Hf$_{2}$PtNiSi$_{2}$ (#160), on the lattice of Ti2PtNiSi2
functional: LDA
calculated smallest direct gap: 1.281 eV